DFT results

When AlCl3 adsorbed on Si(100)-(2×1) with one OH and one H per dimer, all OH on the same side of the row (molecular adsorption, coverage 0.85 nm⁻²) is calculated with rev-vdW-DF2//r2SCAN+rVV10 (remark: not checked against measurements), the adsorption energy referenced to half a gas-phase Al2Cl6 molecule is -1.21 eV. We ran DFT (r2SCAN) on an O vacancy holding one H in amorphous Ga-Zn oxide (Ga:Zn = 2:1) (charge 0, with H bonded to Ga at 1.67 Å, Zn at 1.79 Å, and 2.51 Å from the nearest O) (remark: a learned potential made the glass) and found that its Bader charge of H is -0.46 e. We ran r2SCAN+rVV10 with PBEsol's Born charges and ε∞ on rutile TiO2 with 2 Al for Ti and 1 O vacancy in 16 formula units (one quasi-random cell, stress-free, space group Cm, the ideal rutile cell's axes a ≤ b, single domain at 0 K and fixed strain) (remark: this method missed its lab check; the cell is polar, so this may be a frozen ferroelectric's response; undoped rutile TiO2 comes out much too soft) and found that its lowest principal value of the static dielectric constant κ is 68.0, its middle eigenvalue of ε_static is 171 and its maximum static dielectric eigenvalue ε_max is 236. When the aqueous cleavage of the W-O bond of WO2(OH)-OWO2OH (a cluster model of WO3) by OH⁻ (2 further explicit waters, etchant at 1 mol/L, hydrolysis) is calculated with PBE0-D3(BJ)/SMD//B3LYP-D4 (remark: this method missed its lab check; the change with temperature is unreliable; the metal has fewer neighbors than in many solids, so may react far more easily than its film; the metal may hold too few waters; ωB97M-V's barriers on metals are below measured ones; forms with a further bridge, which can be much lower, were left out), the log10(k_Eyring/s⁻¹) per bond at 80 °C with 1 mol/L etchant is 9.5. We ran scalar-relativistic MP2 on the isolated neutral N–Ta diatomic system (lowest-energy electronic solution found, head-on encounter, energy as ECM) (remark: not checked against measurements; lacks spin-orbit coupling, which matters here) and found that its distance of closest approach at 1 eV is 1.292 Å, its distance of closest approach at 3 eV is 1.261 Å, its distance of closest approach at 10 eV is 1.179 Å, its distance of closest approach at 30 eV is 1.041 Å and its distance of closest approach at 100 eV is 0.846 Å. When an O vacancy with added N near the interface of amorphous Al2O3 on amorphous InGaZn4O7 (2.2 Å into the amorphous InGaZn4O7 from interface 1) is calculated with hybrid DFT (HSE06) (remark: one site in one model; a lower structure may be missing; includes a wider rearrangement of the stack; not checked against measurements), the defect passivation energy, N2 molecule reference, mid-gap Fermi level of amorphous InGaZn4O7 (negative = energy released) is 1.90 eV and the ΔE_pass for NH3 → passivated defect + 3/2 H2, EF at midgap of a-InGaZn4O7 (negative = exothermic) is 3.01 eV. When the reaction TaCl4(OCH2CF3)(g) + e⁻ → TaCl4⁺(g) + OCH2CF3(g) + 2e⁻ is calculated with PBE0-D3(BJ)//ωB97X-D3(BJ) (remark: not checked against measurements), the thermodynamic energy threshold E_thr at 0 K is 11.02 eV. We ran B2GP-PLYP-D3(BJ)//ωB97X-D3(BJ) on gaseous Hf(MeCp)2Me (name: methylbis(methylcyclopentadienyl)hafnium) (remark: not checked against measurements) and found that its ionization energy without geometry relaxation is 5.43 eV, its adiabatic ionization energy is 5.41 eV, its adiabatic EA is 0.26 eV and its anion vertical detachment energy is 0.33 eV. We ran HSE06 on r2SCAN+rVV10 geometries on B-substituted rutile TiO2 (8-f.u. supercell, 2 B_Ti, 1 oxygen vacancy) (most stable configuration found, fully relaxed cell, P1 symmetry) (remark: not checked against measurements; the rutile cell is probably only metastable) and found that its calculated band-gap energy is 3.95 eV. When wurtzite AlN with Mg on 8.33% of the cation sites and Ti on 8.33% of the cation sites ((0001) film at -2% biaxial strain, one quasi-random Al40Mg4Ti4N48 cell) is calculated with DFT (r2SCAN) (remark: not checked against measurements), the clamped static relative permittivity perpendicular to the c axis is 8.29 and the static relative permittivity εr along c at constant strain is 10.33. When gaseous Fe(OAc)3 is calculated with PBE0-D3(BJ), the Fe-O bond length (central atom to ligand) is 2.041 Å, the intrinsic atomic orbital (IAO) charge of the central Fe atom is 1.83 e and the QTAIM atomic charge q(Fe) at the central atom is 1.93 e. We ran HSE06 (partly with r2SCAN force constants) + T-matrix and Boltzmann transport on a Pb-for-Al substitution in α-alumina in R-3c (+1 charge state, excluding phonon scattering by free carriers, isotropic average) (remark: the same calculation in r2SCAN missed its lab check on dopants that give free carriers; the defect's scattering is probably a little low; may not be converged in the phonon mesh) and found that its κL at 300 K with 1 × 10¹⁷ defects/cm³ is 37.3 W/(m·K), its 300 K lattice thermal conductivity at a defect density of 1E18 cm-3 is 36.8 W/(m·K), its lattice thermal conductivity at 300 K for a defect concentration of 1 × 10¹⁹ cm⁻³ is 34.1 W/(m·K), its kph (300 K, defect conc. 1e20 cm⁻³) is 24.7 W/(m·K) and its kL (300 K, defect conc. 1e21 cm⁻³) is 10.1 W/(m·K). When gaseous P(OH)⁺ (doublet, cation of: hydroxophosphorus) is calculated with ωB97X-D3(BJ), the harmonic vibrational frequency of mode 1 of 3 (ascending order) is 786 cm⁻¹, the harmonic vibrational frequency of mode 2 of 3 (ascending order) is 1127 cm⁻¹ and the harmonic vibrational frequency of mode 3 of 3 (ascending order) is 3646 cm⁻¹. When the aqueous-phase attack of the OH⁻ ion that cleaves the Si–N bond of Si(NH2)3-NHSiH3 (a cluster representing silicon nitride) (3 additional explicit waters, etchant concentration 1 mol/L, associative mechanism, alternative to the lowest-energy path located) is calculated with PBE0-D3(BJ)/SMD//B3LYP-D4 (remark: this method missed its lab check; ωB97M-V's Si-N barriers are far below those from measured etch rates), the largest free energy barrier at 25 °C measured from the reactants or any preceding minimum is 68.3 kJ mol⁻¹. We ran hybrid DFT (HSE06) on a single H substituting for one O in amorphous In–Ga oxide of composition In:Ga = 2:1 (EF − E_CBM = 0, vs. ½O2 and ½H2) (remark: a learned potential made the glass; not checked against measurements; some of its traps are shallow in r2SCAN, and may ionise in a larger cell) and found that its σ(E_f) over sites, q = -1 is 0.48 eV. When Ta at the fcc Rh Σ5 (210)[001] symmetric tilt GB (solute concentration at the boundary of 1 atom/0.81 nm²) is calculated with DFT (r2SCAN) (remark: not checked against measurements; the host has moments that may be an artifact), the segregation energy to the free surface, referenced to a substitutional solute in bulk Rh, most favourable site on either fracture surface (negative favours segregation) is -0.31 eV.